Simulation summary

| formula | symmetry | case | functional | remark | result |
|---|---|---|---|---|---|
| Ni2V2O7 | C2/m, No. 12 | - | DFT (PBEsol) | doubtful | CBM effective mass 2.06 m_0 |
| CsK2At3 | P-3m1 | (10-10) surface, 13.5 Å film | DFT (PBEsol) | - | EA 2.27 eV |
| BaAgSi | Immm, No. 71 | neutral antisite silicon on the silver sublattice (Si_Ag), 24-atom cell | DFT-LDA | - | DOS near EF (about ±0.4 eV) 0.595 states/eV per atom |
| Ga3PAs2 | C2221, No. 20 | (110) slab, 10.6 Å film | DFT (PBEsol) | - | EA 4.09 eV |
| CuBC4N4 | P-43m, No. 215 | bromine on the copper site (Br_Cu), 1 in 4 | HSE06 hybrid DFT | - | substitution energy 3.16 eV |
| CaCuO2 | P4/mmm | Sc substituting for Cu, 1 in 8 | r2SCAN+D3(BJ) | - | DOS near EF (about ±0.4 eV) 0.152 states/eV per atom |
| BaMgZn2Ga2 | P-3m1, No. 164 | neutral barium monovacancy (V_Ba), 24-atom cell | DFT (PBEsol) | - | DOS near EF (about ±0.4 eV) 0.423 states/eV per atom |
| Pt2GaSi | P21/m, No. 11 | neutral gallium self-interstitial (Ga_i), 32-atom cell, from the pure elements | PET-MAD-S 1.6 (machine-learned potential) | - | formation energy E_f 2.48 eV |
| MoAl4 | Cm, No. 8 | tin on the molybdenum site (Sn_Mo) (10-fold site), 1 in 6 | r2SCAN+SOC | - | DOS near EF (about ±0.4 eV) 0.244 states/eV per atom |
| Hf3Ti2Se10 | P-3m1 | neutral Se vacancy (site 2 of 5), 45-atom cell | r2SCAN+D3(BJ) | - | average outward displacement of the defect's nearest neighbors 0.361 Å; max. displacement of host atoms 0.388 Å |
| MgCuP | P63mc, No. 186 | (10-10) slab, 10.2 Å film | DFT (PBEsol) | doubtful: the cells may differ in a second way, such as a distortion that only some of them made, so their differences needn't come from the stated change | E_surf 1.05 J m-2 |
| TiCu2 | P6/mmm, No. 191 | - | PET-OMat-S (machine-learned potential) | - | formation enthalpy -0.12 eV atom⁻¹ |
| Hf3W3C4Si2 | P3m1, No. 156 | neutral antisite tungsten on the hafnium sublattice (W_Hf) (site 2 of 3), 48-atom cell | r2SCAN meta-GGA | doubtful: the cells may differ in a second way, such as a distortion that only some of them made, so their differences needn't come from the stated change | DOS near EF (about ±0.4 eV) 0.356 states/eV per atom |
| VNbO4 | Cm, No. 8 | neutral vanadium monovacancy (v_V) (5-fold site), 36-atom cell | DFT (PBEsol) | doubtful: the average over energy may be far from the value at the Fermi level itself, and can even change the other way | DOS near EF (about ±0.4 eV) 0.317 states/eV per atom |
| Y3Rh3In2 | P63/mcm, No. 193 | silver on the indium site (Ag_In), 1 in 8 | r2SCAN+D3(BJ) | - | DOS near EF (about ±0.4 eV) 0.612 states/eV per atom |
| Sr2Ag | Pnma, No. 62 | - | r2SCAN meta-GGA | - | formation enthalpy -0.18 eV atom⁻¹ |
| Mn2Ta2O7 | C2/m, No. 12 | (010) slab, 8.9 Å film | PBEsol+DMFT | not the ground state | largest lasting magnetic moment of any d shell in the paramagnetic regime 4.852 Bohr magnetons; maximum short-time (τ = 0) d-shell moment 4.867 Bohr magnetons |
| FeRh4ZnIn2 | P4/mmm | Sn substituting for In (site 1 of 2), 25% Sn | HSEsol | - | DOS near EF (about ±0.4 eV) 0.218 states/eV per atom; spin polarization ratio near the Fermi energy -13.56 %; cell spin magnetic moment 9.336 Bohr magnetons; maximum site-projected spin moment 3.699 Bohr magnetons |
| ZrReSe4 | P-1, No. 2 | neutral selenium self-interstitial (Se_i), 36-atom cell | HSE06+D3(BJ) | - | DOS near EF (about ±0.4 eV) 0.262 states/eV per atom |
| Be3CuSe2Te2 | C2, No. 5 | - | r2SCAN meta-GGA | - | computed bandgap 0.00 eV |
| CaYPt4In2 | P-6m2, No. 187 | neutral antisite indium on the yttrium sublattice (In_Y), 32-atom cell, from the pure elements | HSE06 hybrid DFT | doubtful: it includes the strain energy of another functional's geometry | formation energy E_f 2.36 eV |
| EuZn2Sn2 | P4/nmm, No. 129 | - | HISS | - | computed bandgap 0.00 eV |
| Cr5B2Ge | I4/mcm, No. 140 | neutral interstitial carbon (C_i), 32-atom cell | r2SCAN meta-GGA | - | max. displacement of host atoms 0.222 Å |
| VZn8 | I4/mmm, No. 139 | - | r2SCAN meta-GGA | - | magnetic moment 0.23 μB/atom |